[LAK on r2SCAN geometries] amorphous InGaZnO4 of low density (4.75 g/cm³), O atom (bonded to 2 In and 2 Zn at 1.96 to 2.32 Å), defect-free, quenched sample 3 (remark: such values missed their lab check; a learned potential made the glass): ¹⁷O quadrupolar coupling constant C_Q = 2.07 MHz